DFT results

tetragonal Zn2GeSe4 in I-4, light: 520, lifetime: 1, gap: HSE06, bands: semilocal; a photovoltaic cell's simulation (drift-diffusion, with HSE06's gap and AMSET on r2SCAN's bands); laser power converter efficiency at a wavelength of 520 nm 53.2 %; V_oc under 520 nm laser irradiation 1.52 V; short-circuit current per unit incident power under 520 nm laser illumination 405 mA/W; fill factor under 520 nm laser illumination 87 %